DFT results

one-shot HSE06 on r2SCAN+rVV10 orbitals and geometries run on vacuum-separated HfO2 (111) slab containing 4 cation planes and constructed from the nonpolar orthorhombic structure (space group Pbcn), bare slab, Miller indices for a 4.9 × 5.7 × 5.2 Å cell (remark: not checked against measurements; it may have no barrier to the lower form; only metastable; the k-mesh can miss a band edge) finished: ionization energy averaged over both surfaces = 7.79 eV, E_ea averaged over the two sides = 2.10 eV, theoretical VBM–CBM gap (counting any surface states) = 5.69 eV
HSE06 on r2SCAN+rVV10 geometries run on free-standing (011) slab of polar orthorhombic (Pca21) ZrO2 with 4 cation layers, P ∥ c, OH⁻(ads) on the P+ face and H⁺(ads) on the P− face, 1 of each per 38 Å² cell (remark: not checked against measurements; sensitive to the arrangement of H; the k-mesh can miss a band edge) finished: ionisation energy E_I on the P+ side = 7.76 eV, ionisation energy at the polarisation's negative face = 6.58 eV, electron affinity (positive polarization face) = 2.71 eV, electron affinity of the negative polar surface = 1.54 eV, theoretical VBM–CBM gap (counting any surface states) = 5.05 eV
one-shot HSE06 on r2SCAN+rVV10 orbitals and geometries run on free-standing (110) slab of polar orthorhombic (Pca21) Hf0.5Zr0.5O2 with 8 cation layers, polar axis c, Hf and Zr in alternate planes, with 1 × (3 O replaced by 2 N) on each face per 37 Å² cell (remark: not checked against measurements; the k-mesh can miss a band edge) finished: ionization energy of the surface with the higher vacuum level = 5.94 eV, E_vac − E_VBM at the surface with the lower E_vac = 5.59 eV, electron affinity of the surface with the higher vacuum level = 1.50 eV, electron affinity (EA) on the lower-vacuum-level side = 1.16 eV, theoretical VBM–CBM gap (counting any surface states) = 4.43 eV
r2SCAN+rVV10 run on a free-standing (101) film of 6 cation layers cut from rutile (P42/mnm) TiO2, at -2% biaxial strain, bare (remark: not checked against measurements; the k-mesh can miss a band edge) finished: ionization energy averaged over both surfaces = 7.07 eV, E_ea averaged over the two sides = 4.62 eV, theoretical VBM–CBM gap (counting any surface states) = 2.44 eV